Computed values

DFT (LDA) gives GaB3N3As (Cm) (at 4 GPa) an electron effective mass of 0.63 m0.
LDA (VWN) gives a two-dimensional structure of ordered GeS<sub>0.5</sub>Se<sub>0.5</sub> (remark: doubtful) an electron effective mass of 0.20 m0.
optB86b-vdW gives a sheet of CrOBr (-1.5% biaxial strain in its plane) an electron effective mass of 0.95 m0.
DFT-PBE predicts that Sc<sub>3</sub>In<sub>2</sub>AlN<sub>6</sub> (C2/m) has an electron effective mass of 0.58 m0.
mBJ predicts that LaBiGa2O6 (P4/mmm) (at 9 GPa) (remark: doubtful) has an electron effective mass of 0.75 m0.
DFT-r2SCAN gives ordered Ta<sub>1.5</sub>Nb<sub>0.5</sub>O<sub>5</sub> (Pmm2) (ε = +4.5% along [001], all other strain components zero) an electron effective mass of 0.72 m0.
DFT-PBE predicts that LiNbS3 (R3c) (+1% biaxial strain in the (0001) plane) (remark: doubtful: the result may have an error that comes from the set-up or the analysis) has an electron effective mass of 0.61 m0.
BLYP gives Pb<sub>3</sub>SnTi<sub>2</sub>O<sub>9</sub> (Cm) (ε = +1% along [010], all other strain components zero) (remark: doubtful) an electron effective mass of 1.28 m0.
DFT-PBE predicts that CsRbLi<sub>4</sub>Cl<sub>6</sub> (C2/m) (under biaxial strain of +0.5% in the (001) plane) has an electron effective mass of 0.44 m0.
In the lab, SrTiO3 (Pm-3m) shows an electron mass of 1.3 m_e (density-of-states, degenerate n-type, Schottky barrier tunnelling). DFT (LDA) predicts that cubic SrTiO<sub>3</sub> (Pm-3m) (under biaxial strain of -1% in the (001) plane) has an electron effective mass of 0.55 m0.
In the lab, SiO2 (amorphous) shows an electron mass of 0.5 m_e (film, tunnelling effective mass, thermally grown thin oxide, Fowler-Nordheim tunnelling). WC predicts that SiO2 (Ima2) (-1% biaxial strain in the (001) plane) has an electron effective mass of 1.30 m0.
DFT-PBEsol predicts that CaMgFeH<sub>6</sub> (F-43m) has an electron effective mass of 0.88 m0.
GLLB-SC gives Mo2S3Se (P3m1) (remark: doubtful) an electron effective mass of 0.58 m0.
Experiment gives Nb2O5 (α) an electron mass of 4 m_e (oxygen-deficient, n-type, Seebeck effect). DFT-PBE gives Nb<sub>2</sub>O<sub>5</sub> (P2/m) (ε = -3% along [010], all other strain components zero) an electron effective mass of 0.66 m0.
DFT-PBEsol gives ZnZrN<sub>2</sub> (Ima2) (lattice parameters set to SnZrN<sub>2</sub> values) an electron effective mass of 0.69 m0.
LAK predicts that ordered In<sub>0.8</sub>Ga<sub>0.2</sub>P (Imm2) has an electron effective mass of 0.12 m0.
DFT-PBE predicts that La<sub>2</sub>YScO<sub>6</sub> (P3m1) (remark: doubtful) has an electron effective mass of 1.68 m0.
DFT (LDA) predicts that ordered Mg<sub>0.5</sub>Zn<sub>0.5</sub>GeO<sub>3</sub> (R3) has an electron effective mass of 0.30 m0.
DFT (LDA) gives YSc<sub>2</sub>InN<sub>4</sub> (I4/mmm) an electron effective mass of 0.29 m0.
optB86b-vdW gives LaYAl<sub>2</sub>O<sub>6</sub> (I-42m) (-1.5% uniaxial deformation along [001]) an electron effective mass of 0.65 m0.
DFT-PBE predicts that Mg<sub>2</sub>TiSn<sub>3</sub>O<sub>10</sub> (Cm) (under biaxial strain of +2.25% in the (001) plane) has an electron effective mass of 0.43 m0.
revPBE predicts that Pb<sub>3</sub>ZrTi<sub>2</sub>O<sub>9</sub> (Pm) (remark: doubtful) has an electron effective mass of 0.97 m0.
DFT-PBE gives Al<sub>3</sub>P<sub>2</sub>As (C222<sub>1</sub>) (remark: doubtful) an electron effective mass of 0.32 m0.
DFT-r2SCAN predicts that P2S5 (Fdd2) has an electron effective mass of 0.63 m0.